First-principles data

At the G0W0@ωB97X-D3(BJ)//ωB97X-D3(BJ) level, gaseous Zn(OiPr)2 (name: diisopropoxozinc) (remark: not checked against measurements) shows a binding energy of occupied level 20 (counted from the highest, with levels of like energy grouped) of 24.4 eV and a binding energy of occupied level 21 (counted from the highest, with levels of like energy grouped) of 29.8 eV.